First-principles data

| crystal | symmetry | case | theory | remark | result |
|---|---|---|---|---|---|
| isolated neutral Al–Ta atom pair | - | state: lowest found, energy reference: free atoms | scalar-relativistic MP2 | not checked against measurements | pair interaction energy at an interatomic distance of 0.25 Å 8968.2 eV; pair interaction energy at an interatomic distance of 0.3 Å 5681.4 eV; pair interaction energy at an interatomic distance of 0.35 Å 3784.9 eV; pair interaction energy at an interatomic distance of 0.4 Å 2629.1 eV; pair interaction energy at an interatomic distance of 0.6 Å 739.7 eV; pair interaction energy at an interatomic distance of 0.7 Å 432.3 eV |
| H-terminated AlN(0001) apart from the reaction site | - | reaction SiH4(g) + NH2* → NH(SiH3)* + H2(g) (exchange with a surface group; the molecule's Si atom gives one of its own H atoms to the leaving group, and takes the surface's) at a surface Al atom, 0.75 ML H coverage, H on an adjacent Al, 1.00 nm² surface cell | ωB97M-V//r2SCAN+rVV10 | not checked against measurements; the surface rearranged as it relaxed | reaction energy with both reactants and products at infinite separation -0.47 eV |
| NbF₅···CH₃CH(CH₃)OH reactant complex on the gas-phase protonolysis pathway to Nb(CH₃CH(CH₃)O)F₄ + HF | - | multiplicity = 1 | r2SCAN-D4//ωB97X-D3(BJ) | not checked against measurements | 298 K enthalpy referenced to the isolated reactants -98.7 kJ/mol |
| amorphous SiO2 with 4.1 OH per nm² | - | reaction [C4H12NSi]* + Ru(cymene)(chd) → [C4H12NSi]Ru(cymene)* + chd (Ru(cymene)(chd) = (1,3-cyclohexadiene)(p-cymene)ruthenium) at a full inhibitor layer of bis(dimethylamino)dimethylsilane (bound by SiMe2(NMe2)2 + H* → SiC4H12N* + C2H7N; 2.1 per nm²), less one molecule per cell,, 1.45 nm² cell | optB88-vdW//r2SCAN+rVV10 | not checked against measurements; from a constrained structure, not a true saddle; one patch of a glass that a learned potential made; the reference layer relaxed to a lower form; the slab has a lower form; the true top may be higher | ΔE‡ relative to the separated reactants 1.28 eV; activation barrier from the adsorbed state 2.58 eV |
| epsilon-TaN | #189 | r2SCAN-relaxed structure | r2SCAN with spin–orbit coupling | - | ballistic-limit conductance per cross-sectional area, current crossing the (0001) plane 0.177 ×10¹⁵ S/m²; ballistic-limit conductance per cross-sectional area, current crossing the (10-10) plane 0.196 ×10¹⁵ S/m²; ballistic-limit conductance per cross-sectional area, current crossing the (11-20) plane 0.205 ×10¹⁵ S/m²; ballistic-limit conductance per cross-sectional area, current crossing the (10-11) plane 0.202 ×10¹⁵ S/m² |
| H-terminated Si(100)-(2×1) (one H per dimer atom) | - | C atom (in C5H5Co; bonded to H, 2 C and Co; one of 5 alike) of the adsorbed product of the step Si-H* + CoCp2 → Si-Co(C5H5)* + CpH, adsorbed at an areal density of 0.85/nm² | PBEsol ΔSCF on r2SCAN+rVV10 geometries | its lab check passed, but had no case like this; the product may have lower forms; less sure, as electrons probably drifted into a level that the hole pulls down | C 1s BE (vs. E_vac of the adsorbate-free surface, one-point calibration to experiment) 289.41 eV |
| the gas-phase ion-pair formation e⁻ + Sn(SH)3 → Sn(SH)2⁺ + SH⁻ + e⁻ | - | - | ωB97M-V//ωB97X-D3(BJ) | not checked against measurements | thermochemical threshold at 0 K 7.80 eV |
| Ti(C₂H₄)I₃* → TiI₃* + C₂H₄* on Al-terminated Al₃Ti(110) | - | - | r2SCAN+rVV10//rev-vdW-DF2 | the same calculation in rev-vdW-DF2 missed its lab check; may include the slab's own magnetism; the program warned about an electronic state | barrier height from the adsorbed reactant to the transition state 0.41 eV |
| GaAs | - | Pᵢ defect | DFT-r2SCAN | - | distance between P and its nearest neighbor Ga in the +1 charge state 2.21 angstrom; distance between P and its nearest neighbor Ga in the 0 charge state 2.26 angstrom; distance between P and its nearest neighbor Ga in the -1 charge state 2.21 angstrom |
| Si in place of Hf at the 180° domain wall on (110) in polar orthorhombic (Pca21) Hf0.5Zr0.5O2 | - | with the tetragonal pattern reversed and the polar layers in register, cations ordered in planes that alternate along c, charge 0, defect at (0.5, 0.5, 0) of the non-polar parent's cell, one defect per 74 Å² of wall, wall moving with oxygen crossing the cation plane | PBEsol on r2SCAN+rVV10 geometries | not checked against measurements; depends on the cell's width | DW migration barrier, defect-free, same wall area 0.256 eV |
| elementary step CH₃CO* + * → CH₂CO* + H* on Ru(0001) | - | - | RPBE//rev-vdW-DF2 | not checked against measurements | energy of reaction with all species adsorbed separately 0.07 eV |
| AlMe2(OiPr) adsorbed on bare Si0.5Ge0.5(100), with buckled dimers (p(2×2)) | - | coverage 0.82 per nm², reacted: split into AlC4H10O (on Ge and Si) and CH3 (on Si), 1 Al-C bond opened | HSE06-D3//r2SCAN+rVV10 | the same calculation in r2SCAN+rVV10 missed its lab check; one random arrangement of the alloy; counts from the monomer, though the vapour can be largely dimers; other products may be lower | ΔE_ads, reactive, from the gas phase (exothermic < 0) -3.41 eV |
| gas-phase dissociative electron attachment e⁻ + BH2(OMe) → BH(OMe) + H⁻ | - | - | ωB97M-V//ωB97X-D3(BJ) | not checked against measurements | thermochemical threshold at 0 K 3.71 eV |
| Ge | #194 | Ti-on-Ge substitutional defect at the (0001)-plane I3 (T2) SF, net charge 0 e | r2SCAN (VASP) | - | ΔV_rel at a site remote from the fault plane 7.3 Å3 |
| first transition state in the aqueous cleavage of the Si-H bond of SiH(SiH3)2-H (a cluster model of silicon) by HO2⁻ (keeping its O-O bond) | - | 3 further explicit waters, etchant at 1 mol/L, associative path; at this point: Si-O forms | ωB97M-V/SMD//B3LYP-D4 | - | WBI of the Si–H bond to the leaving group 0.82; IAO atomic charge at the Si centre 0.30 e; net atomic charge of the leaving H from IAO population analysis -0.24 e; Wiberg bond index (WBI) for the incipient Si–O bond 0.20 |
| Ni on Mo(110) in pseudomorphic registry | - | 3-monolayer film | r2SCAN+rVV10 | - | workfunction 4.56 eV; d_min(first layer–Mo_sub) 2.48 angstrom; average Bader charge of the first-layer atoms -0.25 e; absolute Hirshfeld spin moment per atom of the top layer 0.89 Bohr magnetons; d-band center of the top layer relative to the Fermi level -1.51 eV |
| gaseous LaCl3(AsH3) | - | name: (arsine)trichlorolanthanum | r2SCAN-D4//ωB97X-D3(BJ) | not checked against measurements | first vertical ionization energy 9.89 eV; IP_ad 8.95 eV; EA (vertical) 0.67 eV; electron affinity E(optimized neutral) − E(optimized anion) 1.17 eV; VDE of the anion 1.48 eV |
| ZnGaInO₄ | #10 | Cr_Ga defect, cation-ordered cell, M = 1 μB at charge +2, M = 2 μB at charge +1 | HSE06 + one-dimensional multiphonon theory | the carrier changes its orbital on the way; other routes probably dominate; such values missed their lab check badly, and real capture can be far faster | direct multiphonon hole capture cross-section at 150 K, charge state +1 1.3e-23 cm²; direct multiphonon hole capture cross-section at 450 K, charge state +1 2.2e-21 cm²; direct multiphonon rate coefficient for hole capture at T = 300 K into the defect with initial charge q = +1 3.4e-15 cm³/s; Ea of the hole-capture cross-section σp(T) around 300 K (initial charge state q = +1) 0.12 eV |
| SiCH₃* + H* → CH₄* + Si* on an Si-terminated tetragonal-phase WSi₂(112) slab | - | - | optB88-vdW//rev-vdW-DF2 | not checked against measurements | energy of reaction with all species adsorbed separately 0.50 eV |
| reaction Sc(Me-amd)3* + H* → Sc(Me-amd)2* + HMe-amd* on Al/Sc-terminated Al3Sc(111) | - | HMe-amd: N,N'-dimethylacetamidine, Me-amd: N,N'-dimethylacetamidinate | rev-vdW-DF2 | this method missed its lab check; the saddle is only one stage's, and another may be higher; DFT didn't follow the whole path | transition-state energy relative to the separately adsorbed reactants 1.28 eV |
| α-AlF₃ (11-20) surface | - | reaction Al* + 3 F* + 2 HCl(g) → Al vacancy + AlFCl2(g) + 2 HF(g) at a top Al atom (originally bonded to 5 F), 1.39 nm² supercell | r2SCAN+rVV10 | this method missed its lab check on which materials etch | overall reaction energy per atom removed 4.72 eV |
| aq. reaction yielding NH₃ + Si(NH₂)₃(OP(O)(OH)₂) from Si(NH₂)₄ + H₃PO₄ | - | solutes in molecular (undissociated) form, 1 M in pure water, implicit solvation only | ωB97M-V/SMD//B3LYP-D4 | checked against only a few measurements | Gibbs free energy change for the reaction at 25 °C -85.9 kJ/mol; electronic energy of reaction -102.6 kJ/mol |
| wurtzite-type AlN with scandium substituted on 50% of the cation sites | - | film orientation (0001), -3% biaxial strain, single quasi-random Al₂₄Sc₂₄N₄₈ supercell, lowest unconstrained path located for switching 48 formula units | HSE06 on r2SCAN+rVV10 geometries | - | computed bandgap energy (at the transition state) 3.92 eV |
| Ge(SiH₃)(OH)₂-SiH₃ + HO₂⁻ reaction in aqueous solution (Ge–Si bond oxidation, SiGe cluster model) | - | etchant conc. 1 M, multistep oxidation, 0 extra explicit H2O | LC-ωPBE-D3(BJ)/SMD//B3LYP-D4 | this method missed its lab check; the change with temperature is unreliable; with so few waters the separated reactants lie too high, so the etchant seems too reactive; ωB97M-V's barriers for Ge and SiGe are far above those from measured etch rates | per-bond log10 TST rate (rate in s⁻¹) for 1 M etchant at T = 80 °C 5.1 |
| reaction Ti(CH3CH(CH3)O)4* + H* → Ti(CH3CH(CH3)O)3* + CH3CH(CH3)OH* on Al-terminated γ-TiAl(110) | - | - | harmonic transition-state theory on RPBE//rev-vdW-DF2 | - | 200 °C forward rate constant per site at unit coverages, log10(k/s⁻¹) -2.8; 300 °C forward rate constant per site at unit coverages, log10(k/s⁻¹) 0.3; 400 °C forward rate constant per site at unit coverages, log10(k/s⁻¹) 2.5; log10 kb (s⁻¹ per site, unit coverages) at 300 °C 1.8 |
| amorphous InGaO_x (In/Ga = 3/1) | - | O atom (neighbours Ga at 1.90 Å (which has 3 O), In at 2.14 Å (5 O), In at 2.23 Å (6 O), In at 2.49 Å (6 O); 2.81 Å from the defect) at an O vacancy (charge +1; the missing O was bonded to 2 In and 1 Ga; nearest metals Ga at 2.0 Å, In at 2.3 Å, In at 2.4 Å, Ga at 2.9 Å and In at 3.5 Å) | DFT-r2SCAN | a learned potential made the glass; it may ionize in a larger cell; this form is never the stable one in HSE06 | integrated s spin density within the atom's PAW sphere 0.007 electrons; p-projected spin density integrated over the atomic PAW sphere 0.028 electrons |
| isolated neutral Be–Xe atom pair | - | lowest electronic state found, positive when Xe carries the partial positive charge | scalar-relativistic r2SCAN | - | dipole moment with the atoms 0.9 Å apart 1.23 D; dipole moment with the atoms 1 Å apart 1.67 D; dipole moment with the atoms 1.1 Å apart 2.01 D; dipole moment with the atoms 1.2 Å apart 6.35 D; dipole moment with the atoms 1.3 Å apart 6.73 D; dipole moment with the atoms 1.4 Å apart 6.97 D |
| clean (001)-oriented monoclinic HfO₂ surface | - | surface Hf atom (bonded to 6 O, and to Cl of the adsorbate; 0.6 Å below the adsorbate-free surface's top heavy atom) beside intact adsorbed MoO2Cl2, adsorbed at an areal density of 0.95/nm² | HSE06 ΔSCF on r2SCAN+rVV10 geometries | its lab check passed, but had no case like this; the surface is metastable, as it has a lower form; partly dissociated, with a bond stretched by over 18%; its calibration, in a metal, may not carry over; at best metastable, as a reacted form is lower; a bond of the surface opens; less sure for a transition metal in a compound | Hf 4f7/2 BE (vs. E_vac of the adsorbate-free surface, one-point calibration to experiment) 22.19 eV |
| surface-fluorinated α-Al₂O₃(0001), 10.2 F nm⁻² | - | reaction AlH2* + F* → Al vacancy + AlH2F(g) at a top Al atom (originally bonded to 3 F and 3 O), restructured surface, 1.37 nm² supercell | r2SCAN+rVV10 | not checked against measurements; a state may be metastable; the starting site has a lower form; the surface has many rebuilt forms, and lower ones may exist | E_des of the etch product 3.40 eV |
| Nb | #229 | F on an interstitial site at the 1/2⟨111⟩ dislocation of screw character, dislocation with b = 1/2⟨111⟩ lying along ⟨111⟩, defect–image distance 8.5 Å along the line | DFT-PBEsol | the same calculation in r2SCAN missed its lab check in other metals | binding energy to the dislocation (positive = attractive) 0.14 eV |
| m-ZrO₂ (011) slab in vacuum (P21/c, 7 cation layers) | - | without adsorbed species | LDA on r2SCAN+rVV10 geometries | not checked against measurements | specific surface energy (mean of both faces) 1.87 J m-2; relative energy ΔE referenced to monoclinic P21/c bulk 633.2 meV per cation; unsigned vacuum potential jump ΔV_vac between opposite faces 0.37 eV |
| MoP | #187 | Co diffusion via vacancies, P-site species + V_P pair, chemical-potential range cut off by elemental precipitation or spontaneous vacancies, stability against other compounds not imposed | PBEsol on r2SCAN geometries | the same calculation in r2SCAN missed its lab check; an upper bound; diffusion in real samples may be far faster | diffusion activation energy at the equilibrium vacancy concentration under Mo-rich conditions 3.51 eV; diffusion activation energy at the equilibrium vacancy concentration under P-rich conditions 5.03 eV |